{"formula": "magnesium-doped AlP (F-43m) with a dopant concentration of 3.8×10²⁰ atoms/cm³ (1.56% of the aluminum replaced)", "case": "periodically doped with neutral impurities, r2SCAN cell parameters from before doping, excluding SOC", "xc": "r2SCAN meta-GGA", "remark": "the same calculation in HSE06 missed its lab check", "hole optical effective mass [mₑ]": 0.734, "bare plasma frequency ωp [eV]": 0.845}
{"formula": "Si3Ge (P-4m2) with Tl on 3.12% of the Ge sites (3.8×10²⁰ cm⁻³)", "case": "ordered alloy, periodic array of neutral dopants, at the undoped r2SCAN lattice, no spin-orbit coupling", "xc": "r2SCAN meta-GGA", "remark": "the same calculation in HSE06 missed its lab check; the mass is rough, as the band is strongly mixed", "hole optical effective mass [mₑ]": 0.354, "bare plasma frequency ωp [eV]": 1.21}
{"formula": "N-doped 2H-WS₂ (P63/mmc) with 1% of S sites substituted (3.7×10²⁰ cm⁻³)", "case": "layered bulk, neutral dopants in a periodic supercell, undoped r2SCAN+rVV10 lattice parameters, without SOC", "xc": "LAK on r2SCAN+rVV10 geometries", "remark": "the same calculation in HSE06 missed its lab check; the mass is rough, as the band is strongly mixed", "hole optical effective mass [mₑ]": 0.824, "bare plasma frequency ωp [eV]": 0.785}
{"formula": "heavily magnesium-doped AlAs (F-43m, 1.4×10²¹ dopant atoms/cm³ on 6.25% of the aluminum sites)", "case": "periodically doped with neutral impurities, r2SCAN cell parameters from before doping, excluding SOC", "xc": "r2SCAN meta-GGA", "remark": "the same calculation in HSE06 missed its lab check", "hole optical effective mass [mₑ]": 0.625, "bare plasma frequency ωp [eV]": 1.73}
{"formula": "cubic BN (F-43m) containing 1.3×10²¹ cm⁻³ substitutional Be on B sites (1.56% site fraction)", "case": "periodically doped with neutral impurities, r2SCAN cell parameters from before doping, excluding SOC", "xc": "r2SCAN meta-GGA", "remark": "the same calculation in HSE06 missed its lab check", "hole optical effective mass [mₑ]": 0.766, "bare plasma frequency ωp [eV]": 1.55}
{"formula": "Mg-doped InAlP₂ (P-4m2, 1.4×10²¹ cm⁻³, 12.5% of Al sites substituted)", "case": "ordered-alloy model without spin-orbit coupling, periodic arrangement of neutral dopant atoms, undoped bulk r2SCAN cell dimensions", "xc": "HSE06 on r2SCAN geometries", "remark": "this method missed its lab check", "hole optical effective mass [mₑ]": 0.687, "bare plasma frequency ωp [eV]": 1.65}
{"formula": "heavily carbon-doped BAs (F-43m, 1.1×10²¹ dopant atoms/cm³ on 3.12% of the arsenic sites)", "case": "periodically doped with neutral impurities, r2SCAN cell parameters from before doping, excluding SOC", "xc": "r2SCAN meta-GGA", "remark": "the same calculation in HSE06 missed its lab check", "hole optical effective mass [mₑ]": 0.352, "bare plasma frequency ωp [eV]": 2.11}
{"formula": "heavily magnesium-doped GaP (F-43m, 1.5×10²¹ dopant atoms/cm³ on 6.25% of the gallium sites)", "case": "periodically doped with neutral impurities, r2SCAN cell parameters from before doping, excluding SOC", "xc": "LAK on r2SCAN geometries", "remark": "the same calculation in HSE06 missed its lab check", "hole optical effective mass [mₑ]": 0.562, "bare plasma frequency ωp [eV]": 1.95}